Computed values

- intermediate II of the aqueous-phase, NH3-assisted hydrolysis of Si–Ge in SiH(OH)2–GeH3 (SiGe cluster), 3 further explicit waters, etchant at 1 mol/L, associative path; at this point: with the bond broken and a new group on the center: B3LYP-D4/C-PCM interatomic distance r(Si-Ge) for the bond to the departing group 5.269 Å
- the second transition state in the aqueous cleavage of the Si-Ge bond of Si(GeH3)(OH)2-GeH3 (a cluster model of SiGe) by water, 1 further explicit water, in pure water, direct path with no adduct; at this point: H transfer: B3LYP-D4/C-PCM interatomic distance r(Si-Ge) for the bond to the departing group 4.319 Å, imaginary frequency magnitude 263 cm^-1
- the first transition state in the aqueous oxidation of the Si-Ge bond of Si(GeH3)2(OH)-GeH3 (a cluster model of SiGe) by H2SO5, 3 further explicit waters, etchant at 1 mol/L, its parts already together, multistep oxidation; at this point: Si-O forms and 2 H transfers: B3LYP-D4/C-PCM interatomic distance r(Si-Ge) for the bond to the departing group 2.397 Å, imaginary frequency magnitude 295 cm^-1, length of the partially formed Si-O bond 1.933 Å, entering group–reaction centre–leaving group angle 94 degrees
- second transition state in the aqueous oxidation of the Si-Ge bond of SiH2-Ge on an edge of a ten-atom cage cut from silicon and capped with H, as on a (100) face, with Si elsewhere (a cluster model of SiGe) by HO2⁻, 3 further explicit waters, etchant at 1 mol/L, multistep oxidation; at this point: Ge-O forms, Si-Ge breaks and O-O breaks: B3LYP-D4/C-PCM interatomic distance r(Si-Ge) for the bond to the departing group 2.904 Å, imaginary frequency magnitude 380 cm^-1
- first transition state of the HF2⁻ (with NH4⁺) cleavage of the Si-Ge bond in SiH(GeH3)(OH)-GeH3, a cluster model of SiGe, in water, 3 further explicit waters, etchant at 1 mol/L, its parts already together, associative path; at this point: Si-F forms: B3LYP-D4/C-PCM interatomic distance r(Si-Ge) for the bond to the departing group 2.387 Å, imaginary frequency magnitude 95 cm^-1, length of the partially formed Si-F bond 2.288 Å, entering group–reaction centre–leaving group angle 79 degrees
- intermediate formed when H2SO5 oxidizes the Si-Ge bond of the SiGe model cluster Si(OH)3-GeH3 in water, 3 further explicit waters, etchant at 1 mol/L, its parts already together, multistep oxidation; at this point: adduct: B3LYP-D4/C-PCM interatomic distance r(Si-Ge) for the bond to the departing group 2.394 Å
- the second transition state in the aqueous cleavage of the Si-Ge bond of Si(GeH3)(OH)F-GeH3 (a cluster model of SiGe) by water, 3 further explicit waters, in pure water, associative path; at this point: Si-Ge breaks: B3LYP-D4/C-PCM interatomic distance r(Si-Ge) for the bond to the departing group 3.059 Å, imaginary frequency magnitude 94 cm^-1
- TS2 for Si–Ge cleavage in SiH2(OH)-GeH3 (SiGe cluster model) by HF + H3O⁺ in water, 3 further explicit waters, etchant at 1 mol/L, its parts already together, associative path; at this point: Si-Ge breaks and 2 H transfers: B3LYP-D4/C-PCM interatomic distance r(Si-Ge) for the bond to the departing group 3.151 Å, imaginary frequency magnitude 56 cm^-1
- second transition state in the aqueous cleavage of the Si-Ge bond of Si(GeH3)3-GeH3 (a cluster model of SiGe) by F⁻ with NH4⁺, 3 further explicit waters, etchant at 1 mol/L, its parts already together, associative path; at this point: Si-Ge breaks: B3LYP-D4/C-PCM interatomic distance r(Si-Ge) for the bond to the departing group 3.692 Å, imaginary frequency magnitude 62 cm^-1
- the first intermediate in the aqueous cleavage of the Si-Ge bond of Si(OH)2F-GeH3 (a cluster model of SiGe) by water, 3 further explicit waters, in pure water, associative path; at this point: adduct: B3LYP-D4/C-PCM interatomic distance r(Si-Ge) for the bond to the departing group 2.403 Å
- the second intermediate in the aqueous cleavage of the Si-Ge bond of Si(GeH3)(OH)F-GeH3 (a cluster model of SiGe) by OH⁻, 3 further explicit waters, etchant at 1 mol/L, associative path; at this point: with the bond broken and a new group on the center: B3LYP-D4/C-PCM interatomic distance r(Si-Ge) for the bond to the departing group 4.278 Å
- second transition state in the aqueous oxidation of the Si-Ge bond of SiH(GeH3)(OH)-GeH3 (a cluster model of SiGe) by H2O2 with HCl, 3 further explicit waters, etchant at 1 mol/L, its parts already together, multistep oxidation; at this point: Ge-O forms, Si-Ge breaks, O-O breaks and H transfer: B3LYP-D4/C-PCM interatomic distance r(Si-Ge) for the bond to the departing group 2.515 Å, imaginary frequency magnitude 448 cm^-1